cubic Dy$_{2}$O$_{3}$, $\mathrm{Cl_{i}}$ / DD-RSH-CAM (remark: a lower state may be missing; the guest may have taken a host atom's site; this method missed its lab check on levels) / no-phonon line energy for electron trapping by the defect in charge state 0 4.06 eV / lattice relaxation energy for electron capture by the 0 charge state 1.52 eV / free-to-bound emission peak (radiative electron capture, initial q = 0) 2.54 eV / full width at half maximum of the emission band at 300 K for electron capture at charge 0 0.74 eV
TiO$_{2}$ in the rutile structure with Al on 2 of the Ti sites and 1 O site left vacant in 8 formula units, lowest arrangement found, (100) film at +1% biaxial strain, space group P1 / HSE06 on r²SCAN+rVV10 geometries (remark: not checked against measurements) / computed VBM–CBM gap 3.82 eV
the CsCl-type NiAl(110) / 4 atomic planes of W2N (fcc metal with ordered N in half of its octahedral holes)(001) / CsCl-type NiAl(110) junction, listed from the bottom up, matched at 3:2:3 surface cells, strained by up to 3.7%, each crystal's close-packed rows turned from the last one's by 11° then 11° / DFT-r2SCAN (remark: an idealized interface) / W$_{2}$N/NiAl interfacial spacing (NiAl on top) 2.32 Å / closest N-Al approach between the W$_{2}$N and the upper NiAl 2.23 Å / closest N-Ni approach between the W$_{2}$N and the upper NiAl 3.29 Å / closest W-Al approach between the W$_{2}$N and the upper NiAl 2.65 Å / closest W-Ni approach between the W$_{2}$N and the upper NiAl 2.44 Å
one W atom on free-standing monolayer 1H-MoSe2 with two neighbouring empty Se columns / HSE06+rVV10 on r²SCAN+rVV10 geometries (remark: not checked against measurements; leaving the opening costs more; a lower state that displaces an atom of the sheet isn't counted) / barrier to cross the sheet from its most stable binding site 1.03 eV